Q: What does r²SCAN+rVV10 give for a top Zr atom (originally bonded to 6 F; already out on the surface, 6.4 Å from its lattice site) carrying 1 acnac (the surface has 1 F fewer; acnac = 4-iminopent-2-en-2-olate) on fluorinated monoclinic ZrO2(-111) surface at a F coverage of 18.0 nm⁻² (in a rebuilt form of the surface, 1.33 nm² cell) (remark: includes a rearrangement of the surface; the surface has many rebuilt forms, and lower ones may exist; the surface is metastable, as it has a lower form)?
A: The q_Bader(Zr) is 2.76 e, the Q_Bader(ligands, total) is -0.44 e, the distance the Zr atom is displaced outwards is -0.36 angstrom, the length of the shortest bond between Zr and a surface atom is 2.13 angstrom and the N_b(Zr–surface), remaining is 4.

Q: What does r²SCAN+rVV10 give for the added Zr atom (originally bonded to 6 F) carrying 2 tfac (the surface has 2 F fewer; tfac = trifluoroacetylacetonate) on β-phase ZrF4(100) with a single added ZrF4 unit (1.54 nm² cell)?
A: The q_Bader(Zr) is 2.81 e, the Q_Bader(ligands, total) is -1.17 e, the distance the Zr atom is displaced outwards is 0.36 angstrom, the length of the shortest bond between Zr and a surface atom is 2.04 angstrom and the N_b(Zr–surface), remaining is 3.

Task: estimate the r²SCAN result for Zr_C in Si2CN4 (space group No. 41) (remark: this charge state isn't settled).
Answer: Bader charge of the Zr atom in charge state -1 2.26 e, Bader charge of the Zr atom in charge state -2 2.22 e and Bader charge of the Zr atom in charge state -4 2.20 e